Simulation summary

DFT-LDA run on monoclinic Sb3AsTe3 (C2/m, monoclinic), neutral antimony antisite on the arsenic site, simulation box of 42 atoms finished: density of states within about 0.4 eV of the Fermi level = 0.183 states/eV per atom
HSE06 hybrid DFT run on LaBi3, (100) film, about 9 Å thick ({110} on the underlying tetragonal axes) finished: calculated band gap = 0.00 eV